NH3 adsorbed on Ru(0001) precovered with 2.0 tmm per nm², 1.02 nm² cell, tmm: trimethylenemethane
functional: rev-vdW-DF2
minimum adsorbate–surface N–Ru distance: 2.21 Å
intramolecular N–H bond length of the adsorbed species: 1.03 Å

N atom adsorbed on bare RuAl(110), surface concentration 1.00E14 cm-2
functional: RPBE
shortest N-Ru bond length between adsorbate and surface: 1.86 Å